DFT results

- Mn2Co4GeSb (R-3m): PET-OMat-S (machine-learned potential) bulk modulus 172 GPa
- ZnSiPAs (R3m, No. 160): PET-MAD-S 1.6 (machine-learned potential) bulk modulus 72 GPa
- Ru (Fm-3m, No. 225): GFN1-xTB (tight binding) bulk modulus 214 GPa; vs experiment: Ru (phase not stated): bulk modulus 314.7 GPa (single crystal, 73 K, Reuss value from single-crystal elastic constants)
- HfPt (Pm-3m, No. 221), fixed HfRu cell: PBE bulk modulus 256 GPa
- ordered ZnTe<sub>0.25</sub>Se<sub>0.5</sub>S<sub>0.25</sub> (P-42m, No. 111): Stillinger-Weber (force field) bulk modulus 76 GPa
- In<sub>7</sub>PAs<sub>6</sub> (R3, No. 146): PET-OMat-S (machine-learned potential) bulk modulus 49 GPa
- InAlGa2S6 (Cm): MACE-MPA-0 (machine-learned potential) bulk modulus 59 GPa
- LaSc<sub>2</sub>S<sub>4</sub>I (P4/mmm, No. 123), fixed LaSc<sub>2</sub>S<sub>4</sub>Br cell: PET-MAD-S 1.6 (machine-learned potential) bulk modulus 58 GPa